At the PBEsol level, Ga2Al4P5As in P3m1, #156 shows an average electron effective mass of 0.34 m0.
According to LDA, ordered SiS0.5Se1.5 in C2/m, #12 (C2/m configuration, 50% heteroatomic pairs) has an average electron effective mass of 0.89 m0.
At the rev-vdW-DF2 level, Bi3GaS3Te3 in Pm, #6 (in the unit cell of Bi3SbS3Te3) shows an average electron effective mass of 0.29 m0.
According to HSE06, BaNiC2O6 in R-3m (remark: not the ground state; doubtful) has an average electron effective mass of 1.58 m0.